Computed values

Calculations on the reaction SiH3* → SiH2* + H* (further dissociation; following SiH3(NiPr2) → SiH3* + NiPr2*; the grafted Si is bonded to one O of the surface) on bare m-HfO2(-111) (in-plane supercell area of 1.31 nm²) with r2SCAN+rVV10 yield a post-reaction bond distance R(H-Hf) of the newly formed bond of 1.92 Å and a post-reaction bond distance R(Si-O) of the newly formed bond of 1.67 Å.